Calculated properties

rev-vdW-DF2 predicts that a single Co adatom on bare TiN(100) (remark: the same calculation in r2SCAN+rVV10 missed its lab check on barriers; functionals disagree on its spin) has a hopping diffusion barrier in the easiest direction of 0.199 eV.
HSE06 + transition-state theory with a kT/h prefactor gives an O vacancy near the interface of SiO2 on the (0001) and (000-1) faces of 4H-SiC (5.2 Å into the amorphous SiO2 from interface 1, the Si face, (0001), of 4H-SiC against SiO2, total charge 0, reaction: Si-Si + HF → Si-F + H-Si) (remark: one path at one site in one model; not checked against measurements) a log10 of the zero-point-corrected forward rate per second (at 125 °C) of -4.9, a log10 of the zero-point-corrected forward rate per second (at 400 °C) of 2.6, a log10 of the zero-point-corrected reverse rate per second (at 125 °C) of -34.5 and a log10 of the zero-point-corrected reverse rate per second (at 400 °C) of -14.9.
RPBE-D3//r2SCAN+rVV10 predicts that HF/a-Si3N4 (4.3 NH2 nm⁻², 4.3 NH nm⁻²) (associative (non-dissociative) adsorption at 0.86 nm⁻²) (remark: not checked against measurements; one small patch, and a learned potential made the glass; the surface is metastable, as it has a lower form) has an adsorption energy (negative if bound) of -0.93 eV.
TASK gives O interstitial close to the Si(001)/Si4O5N2 interface (1.0 Å into the Si from interface 2, bonded to 2 Si at charge 0) (remark: one site in one model; shallow levels aren't counted) a stable charge across the gap of Si of 0.00 e.